Calculated properties

DFT (r2SCAN) gives interphase-boundary diffusion of B along the coincidence-matched Cu(111)/Ru(0001) interface (matched at 13:12 surface cells, rotated by 16.1°, Ru strained by -2.7% and -2.7%) (remark: this method missed its lab check; an idealized interface) a substitutional boron energy relative to the most stable boron state there of 0.32 eV and an energy of interstitial B above the most favourable B configuration there of 0.00 eV. RPBE predicts that migration of B along a Σ3 [1-10](111) symmetric tilt grain boundary in fcc-Cu (remark: the same calculation in r2SCAN missed its lab check) has a substitutional boron energy relative to the most stable boron state there of 0.39 eV and an energy of interstitial B above the most favourable B configuration there of 0.00 eV.